DFT results

Task: estimate the r²SCAN+rVV10 result for a surface Ru atom (bonded to 9 Ru, and to C and Si of the adsorbate; 0.1 Å above the adsorbate-free surface's top heavy atom) beside reacted SiMe3Cl (split into C3H9Si (on Ru) and Cl (on Ru)) on bare Ru(0001) slab (coverage 0.99 per nm²) (remark: other products may be lower).
Answer: min. Ru-Ru bond distance 2.62 Å, longest Ru–Ru bond length 2.75 Å, length of the Ru-C bond to the adsorbed species 2.54 Å and length of the Ru-Si bond to the adsorbed species 2.65 Å